Calculated properties

When Sb impurity at the (10-12) symmetric tilt boundary with [1-210] tilt axis in hexagonal close-packed Ru (substituting for Ru 2.9 Å from the boundary plane, one solute atom per 0.69 nm²) is calculated with DFT (r2SCAN) (remark: this method missed its lab check), the segregation energy from substitutional solution in bulk ruthenium (negative when the solute is bound) is -0.25 eV.